First-principles data

wet-etch step in which aqueous OH⁻ breaks the Al-O bond of the Al2O3 cluster model AlF2(H2O)-OAl(OH)2(H2O), 3 further explicit waters, etchant at 1 mol/L, hydrolysis by ωB97M-V/SMD//B3LYP-D4 (remark: this method missed its lab check; includes the metal's uptake of water; the metal may hold too few waters; forms with a further bridge, which can be much lower, were left out) -> Gibbs free energy of association of the separated reactants into the reactant complex at 25 °C -60.3 kJ mol⁻¹, transition-state Gibbs energy with respect to the separated reactants (Al–O scission, 25 °C) -41.7 kJ mol⁻¹, Gibbs free energy of the product complex relative to the separated reactants at 25 °C -57.8 kJ mol⁻¹
zinc blende GaN co-doped with 8.33% Mg and 8.33% Zr on the cation sites, stress-free, one quasi-random Ga40Mg4Zr4N48 cell by HSE06 on r²SCAN+rVV10 geometries (remark: this method missed its lab check) -> theoretical band gap Eg (counting any defect levels) 2.93 eV
zinc-blende GaSb (F-43m), H migration by the interstitial mechanism, path: the lowest for long-range travel, charge +1 by HSE06 hybrid DFT (remark: not checked against measurements) -> diffusion barrier 0.56 eV
isolated system of one neutral selenium atom and one neutral gold atom, lowest electronic state found, relative to the separate atoms by scalar-relativistic PBE0 (remark: not checked against measurements) -> interaction energy at a separation of 1.4 Å 32.04 eV, interaction energy at a separation of 1.5 Å 19.08 eV, interaction energy at a separation of 1.6 Å 10.74 eV, interaction energy at a separation of 1.8 Å 2.005 eV, interaction energy at a separation of 2 Å -1.338 eV, interaction energy at a separation of 2.2 Å -2.352 eV
F on O's site in amorphous In-Ga-Zn oxide (In:Ga:Zn = 2:1:1), at an O site originally bonded to Zn at 1.91 Å, Zn at 1.95 Å, In at 2.18 Å, In at 2.28 Å by DD-PBE0 (remark: a learned potential made the glass; not checked against measurements; one site in one model; includes a lasting rearrangement of the glass) -> E_CBM - E(+1/−1) -0.76 eV
Se-doped InAs (F-43m, 6.25% of As sites substituted, 1.1×10²¹ cm⁻³), periodic array of neutral dopants, at the undoped r2SCAN+rVV10 lattice, no spin-orbit coupling by TASK on r²SCAN geometries (remark: not checked against measurements) -> band velocity at the Fermi surface normalized to the undoped band's (corrected for the dopant array's band folding) 1, fraction of spectral weight remaining in the unfolded band at the Fermi surface (FS) 95 %, projection of the band onto Se atoms at the Fermi surface 4.2 %, site-projected band weight at the Fermi surface (replaced atom, before doping) 3.1 %
F-Si(100) surface (2×1, 1 F on each dimer atom), etch step (*Si)2(*SiF)SiF + NH3(g) → (*Si)2(*SiF)Si(NH2) + HF(g) (NH3 replacing F), 1.18 nm² cell by HSE06-D3(BJ)//r²SCAN+rVV10 with a ωB97M-V cluster correction (remark: not checked against measurements) -> adsorption energy ΔE_ads of the unreacted species (more negative = more strongly bound) -0.55 eV, ΔE (separated reactants → separated products) 0.52 eV, energy of the adsorbed products relative to the separated reactants -0.01 eV, desorption energy of the gas-phase product 0.52 eV
gas-phase reaction ZnEt2 + HF → ZnEtF + C2H6 by r²SCAN-D4//PBE0-D3(BJ) (remark: not checked against measurements; the barrier from the reactants' complex may be much higher) -> single-step enthalpy barrier at 298 K from separated reactants 13.1 kJ mol⁻¹